* In2Ga2P2SbAs [P3m1], 1 + 1 superlattice: PET-MAD-S 1.6 (machine-learned potential) bulk modulus 58 GPa
* Mg2Zn2S2SeTe [Pm], 1 + 1 superlattice: DFT-PBE formation energy -0.92 eV/atom
* FeRuNbSc [#99]: DFT-r2SCAN (remark: doubtful) largest spin moment on one atom 1.106 μB
* Re6WMo [#187], (1+1) SL: WC theoretical band gap 0.00 eV
* Hg2CdZnS4 [#156], (1+1) SL: PET-OMat-S (machine-learned potential) bulk modulus 54 GPa
* WSSe, nanosheet: LDA+SOC (remark: doubtful) ionization energy 5.79 eV
* GaSb: DFT-PBE density 5.297 g/cm³, mean distance to the nearest neighbour 2.691 Å, lattice constant a 6.216 Å, mean distance from Ga to its 4 nearest neighbours 2.691 Å; vs observed: density 5.6137 g/cm³ (single crystal, 298 K), a = 6.09 Å (cubic, single crystal)
* Mg2STe [#160]: PBEsol+D3 theoretical band gap 1.46 eV